Q: What does RPBE give for an N dangling bond (backed by two Si) near the interface of nitrided SiO2 on Si(001) (1.9 Å into the amorphous SiO2 from interface 2, total charge 0, reaction: N-H → bare N + H in a nearby bond) (remark: one path at one site in one model; not checked against measurements)?
A: The energy barrier from the initial state to the transition state is 3.26 eV, the reverse barrier is 0.47 eV and the reaction energy, ΔE is 2.79 eV.